Crystal  System  Functional  Remark  In 1s binding energy shift in the initial-state approximation, relative to the In mean in the pristine film [eV]  In 1s binding energy shift in the initial-state approximation, relative to the same atom without the defect [eV]
amorphous InZnO_x (In/Zn = 1/2)  In atom (with a share of the trapped electrons; neighbours O at 2.16, 2.21, 2.23 and 2.26 Å; nearest metal Zn at 2.63 Å; 2.59 Å from the defect) at interstitial H (charge -1; as a hydroxyl; nearest metals Zn at 2.4 Å, Zn at 2.4 Å, Zn at 2.4 Å, Zn at 2.4 Å and In at 2.5 Å)  r2SCAN  not checked against measurements; a learned potential made the glass; it may ionize in a larger cell; metals trap two of the electrons, and in HSE06 such forms are almost never as stable as charge +1; without the cell's charged background, about 0.2 eV higher per unit of positive charge; with the core hole its sign may differ  0.17  0.15
amorphous 2:3:1 indium-gallium-zinc oxide  In atom (bonded to 4 O; 3.83 Å from the defect) at interstitial H (charge -1; as a hydroxyl; nearest metals Ga at 2.3 Å, Zn at 2.5 Å, Zn at 2.8 Å, Ga at 2.9 Å and In at 2.9 Å)  r2SCAN  not checked against measurements; a learned potential made the glass; it may ionize in a larger cell; metals trap two of the electrons, and in HSE06 such forms are almost never as stable as charge +1; without the cell's charged background, about 0.2 eV higher per unit of positive charge; with the core hole its sign may differ  -0.24  0.03
amorphous InGaO_x (In/Ga = 2/1)  In atom (bonded to 6 O; 2.70 Å from the defect) at interstitial H (charge -1; as a hydroxyl; nearest metals Ga at 2.4 Å, In at 2.7 Å, In at 2.8 Å, Ga at 2.8 Å and In at 3.0 Å)  r2SCAN  not checked against measurements; a learned potential made the glass; it may ionize in a larger cell; metals trap two of the electrons, and in HSE06 such forms are almost never as stable as charge +1; without the cell's charged background, about 0.2 eV higher per unit of positive charge; with the core hole its sign may differ  -0.07  0.08
low-density amorphous InGaZnO₄ (5.24 g/cm³)  In atom (bonded to 6 O; 3.63 Å from the defect) at an O vacancy holding two H (charge 0; as two H on metals; the missing O was bonded to 1 In, 1 Ga and 1 Zn; nearest metals Ga at 1.7 Å, Zn at 2.0 Å, In at 2.6 Å, Zn at 3.0 Å and In at 3.6 Å)  r2SCAN  not checked against measurements; a learned potential made the glass; includes a lasting rearrangement of the glass; with the core hole its sign may differ  -0.01  0.21
amorphous InGaO_x (In/Ga = 3/1)  In atom (bonded to 6 O; 3.10 Å from the defect) at interstitial H (charge -1; as a hydroxyl; nearest metals Ga at 2.3 Å, Ga at 2.4 Å, In at 2.8 Å, In at 3.0 Å and In at 3.1 Å)  r2SCAN  not checked against measurements; a learned potential made the glass; it may ionize in a larger cell; metals trap two of the electrons, and in HSE06 such forms are almost never as stable as charge +1; without the cell's charged background, about 0.2 eV higher per unit of positive charge; with the core hole its sign may differ  -0.05  0.18
amorphous InGaO_x (In/Ga = 1/1)  In atom (bonded to 5 O; 2.54 Å from the defect) at interstitial H (charge -1; as a hydroxyl; nearest metals Ga at 2.5 Å, In at 2.5 Å, In at 2.7 Å, In at 2.7 Å and In at 2.8 Å)  r2SCAN  not checked against measurements; a learned potential made the glass; it may ionize in a larger cell; metals trap two of the electrons, and in HSE06 such forms are almost never as stable as charge +1; includes a lasting rearrangement of the glass; without the cell's charged background, about 0.2 eV higher per unit of positive charge; with the core hole its sign may differ  0.06  0.36
amorphous 4:1:1 indium-gallium-zinc oxide  In atom (bonded to 6 O; 3.80 Å from the defect) at an O vacancy (charge 0; the missing O was bonded to 2 In, 1 Ga and 1 Zn; nearest metals Zn at 1.7 Å, Ga at 1.7 Å, In at 2.4 Å, In at 2.4 Å and Ga at 3.3 Å)  r2SCAN  not checked against measurements; a learned potential made the glass; with the core hole its sign may differ  0.55  0.03
amorphous 5:1:3 indium-gallium-zinc oxide  In atom (bonded to 6 O; to 7 O without the defect; 2.59 Å from the defect) at interstitial H (charge -1; as a hydroxyl; nearest metals In at 2.5 Å, In at 2.6 Å, In at 2.6 Å, Ga at 2.7 Å and Zn at 3.0 Å)  r2SCAN  not checked against measurements; a learned potential made the glass; it may ionize in a larger cell; metals trap two of the electrons, and in HSE06 such forms are almost never as stable as charge +1; without the cell's charged background, about 0.2 eV higher per unit of positive charge; with the core hole its sign may differ  0.23  0.14
amorphous InZnO_x (In/Zn = 1/3)  In atom (bonded to 5 O; 3.80 Å from the defect) at interstitial H (charge -1; as H on metal; nearest metals Zn at 1.6 Å, Zn at 2.4 Å, Zn at 2.4 Å, Zn at 2.7 Å and Zn at 3.2 Å)  r2SCAN  not checked against measurements; a learned potential made the glass; usually not the lowest form at this charge; includes a lasting rearrangement of the glass; without the cell's charged background, about 0.2 eV higher per unit of positive charge; with the core hole its sign may differ  -0.13  -0.29
amorphous In-Ga-Zn oxide (In:Ga:Zn = 10:1:1)  In atom (bonded to 4 O; to 5 O without the defect; 2.18 Å from the defect) at an O vacancy (charge 0; the missing O was bonded to 3 In and 1 Ga; nearest metals Ga at 1.5 Å, In at 2.2 Å, In at 2.2 Å, In at 2.8 Å and In at 3.6 Å)  r2SCAN  not checked against measurements; a learned potential made the glass; the structure isn't a minimum in HSE06; includes a lasting rearrangement of the glass; with the core hole its sign may differ  0.14  -0.09
amorphous In-Ga-Zn oxide (In:Ga:Zn = 2:1:1)  In atom (bonded to 5 O; 3.00 Å from the defect) at an O vacancy holding one H (charge -1; as H on metal; the missing O was bonded to 1 In and 2 Ga; nearest metals Ga at 1.9 Å, Ga at 2.0 Å, In at 2.3 Å, In at 3.0 Å and Zn at 3.5 Å)  r2SCAN  not checked against measurements; a learned potential made the glass; it may ionize in a larger cell; metals trap two of the electrons, and in HSE06 such forms are almost never as stable as charge +1; without the cell's charged background, about 0.2 eV higher per unit of positive charge; with the core hole its sign may differ  0.30  -0.09
amorphous 3:2:1 indium-gallium-zinc oxide  In atom (bonded to 5 O; 3.32 Å from the defect) at an O vacancy with one H 2.9 Å away (charge -1; as H on metal; the missing O was bonded to 1 In, 1 Ga and 2 Zn; the metals nearest to the vacant site are Ga at 1.7 Å, In at 1.9 Å, Zn at 2.2 Å, Zn at 2.3 Å and In at 3.6 Å)  r2SCAN  not checked against measurements; a learned potential made the glass; it may ionize in a larger cell; metals trap two of the electrons, and in HSE06 such forms are almost never as stable as charge +1; without the cell's charged background, about 0.2 eV higher per unit of positive charge; with the core hole its sign may differ  0.14  -0.21